With DFT (r2SCAN), we obtain for Ni3Ga2Al2 (R-3m, rhombohedral) a volume of 13.0 Å^3/atom. Calculations on Ba2Sr3In4 (P-3m1, trigonal) with DFT (r2SCAN) yield a volume of 38.2 Å^3/atom. Calculations on MgSn (C2/m, monoclinic) with DFT (r2SCAN) yield a volume of 23.9 Å^3/atom. With DFT (r2SCAN), we obtain for Ti2VSn (P4/mmm, tetragonal) a volume of 17.3 Å^3/atom. Calculations on Na[B(OH)3][B3O3F2(OH)2] (P-1, triclinic) with DFT (r2SCAN) yield a volume of 10.0 Å^3/atom. With DFT (r2SCAN), we obtain for Gd2Ta2O7Cl2 (C2/m) a volume of 14.3 Å^3/atom. With DFT (r2SCAN), we obtain for Ca5Ni2As (I4/mcm, tetragonal) a volume of 25.2 Å^3/atom. With r2SCAN+U, we obtain for Mn2O(PO4)2 (Pnma, orthorhombic) a volume of 12.0 Å^3/atom.